DFT results

We ran ωB97X-D3(BJ) on the gas-phase protolysis Co(acac)2 + N2H4 → Co(NH2NH)(acac) + Hacac (Hacac: acetylacetone (enol), acac: acetylacetonate) (remark: a ground state's spin is unsure) and found that its Co-N distance (new bond in the first product) is 1.83 Å, its Co-N Mayer bond order (new bond in the first product) is 1.11 and its Hirshfeld charge on the Co in the first product is 0.38 e.